DFT results

Compound & Symmetry & Case & Theory & E_form [eV/atom] \\
\hline
Hf₂Zn & I4/mmm & - & PBEsol & -0.18 \\
Cd₃STe₂ & Imm2 & - & PET-OMAD-S+D3(BJ) (machine-learned potential) & -0.39 \\
Cd4BiAsCl2 & P3m1 & 2 + 2 superlattice & PBE & -0.32 \\
LiAlPI & P6₃mc & - & PBEsol & -0.17 \\
Ta₂SiGe & Pmm2 & - & MACE-MPA-0 (machine-learned potential) & -0.19 \\
In₃GaTeSeS₂ & P3m1 & SL with (m, n) = (3, 3) & PET-OMat-S+D3(BJ) (machine-learned potential) & -0.48 \\
NiAs-type FeTe & - & - & PBEsol & -0.01 \\
ZrTaMo & Cmmm & 1 + 1 superlattice & SevenNet-0 (machine-learned potential) & 0.02 \\
CuCoNiGe₂ & Pm & SL with (m, n) = (2, 2) & r²SCAN & -0.12 \\
Cs2SnPbCl6 & P4/mmm & 2 + 2 superlattice & PET-OMat-S (machine-learned potential) & -1.66 \\
CdSnNP & P3m1 & - & PBEsol & 0.32 \\
CsNaAu₂ & P4/mmm & - & PBE & -0.25 \\